compound & space group & case & functional & remark & result \\
\hline
ClOSc & - & two-dimensional crystal & DFT-HSE06 & - & lattice constant a 3.466 Å; lattice constant b 3.952 Å; height between the outermost atoms 5.498 Å \\
Bi$_3$LiO$_{12}$Sr$_4$ & Im$\bar{3}$m & - & DFT-r2SCAN & - & electron effective mass 0.33 electron masses \\
Ag$_2$O$_5$Pr$_2$ & C2/m & - & r2SCAN+SOC & - & magnetic moment 0.36 μB per atom \\
AlGaMg$_2$S$_5$ & C2/m & - & TM & doubtful: it includes the strain energy of another functional's geometry & energy of mixing from Mg2Ga2S5 and Mg2Al2S5 in the P-3m1 structure 0.018 meV/atom \\
Ga$_4$SeSi$_2$Te & I$\bar{4}$ & - & GLLB-SC & - & electron effective mass 0.19 electron masses \\
CoPd & P-6m2 & (11-20) surface, 6.6 Å film & GAM & - & work function 4.34 eV \\
AgAuH$_6$Rb$_2$ & I4/mmm & neutral vacancy on the Ag sublattice, 40-atom cell, from the pure elements & DFT (LDA) & doubtful: it includes the strain energy of another functional's geometry & formation energy 1.26 eV \\
As$_6$Ga$_5$In$_3$P$_2$ & Cm & Bi-on-As substitution (site 2 of 6), 1 in 18 & DFT-r2SCAN & - & lattice constant a 7.106 Å; lattice constant b 4.102 Å; lattice constant c 27.05 Å; mean distance from the doped site to its 4 nearest neighbours 2.672 Å; change in volume per atom 1.475 % \\